| compound | system | method | result |
|---|---|---|---|
| wurtzite aluminium nitride | (Ti_Al–Sc_Al) defect complex, charge 0, spin 1/2, about Cs symmetry, nucleus: Al with 4 N at 1.87 to 1.89 Å, 3.23 Å from the atom with the most spin, mean of 2 alike | HSE06 | quadrupole coupling constant CQ(²⁷Al) -2.17 MHz; η_EFG 0.75; spin density integrated over the atom's Voronoi cell 0.003 electrons; spin-up minus spin-down p occupation in the atom's PAW sphere 0.001 electrons |
| corundum (aluminium oxide) | (Si_Al–Mg_Al) defect complex, charge +1, spin 1/2, about C1 symmetry, nucleus: Al with 6 O at 1.83 to 2.05 Å, 2.05 Å from the atom with the most spin | PBEsol on HSE06 geometries | quadrupole coupling constant CQ(²⁷Al) 2.71 MHz; spin density integrated over the atom's Voronoi cell -0.003 electrons |